formula & symmetry & theory & total magnetic moment per atom [μB per atom] \\
\hline
tetragonal CrN2Nb & P4/mmm, #123 & PBEsol & 0.6 \\